{"compound": "(110)-oriented Sc2NbZn surface", "space_group": "P4/mmm, No. 123", "system": "4.3 Å thick film", "method": "HSE03", "vacuum work function [eV]": 3.69}
{"compound": "(0001)-oriented PtPd3Bi8 surface", "space_group": "R-3, No. 148", "system": "3.9 Å thick film", "method": "HSE", "remark": "doubtful", "vacuum work function [eV]": 3.88}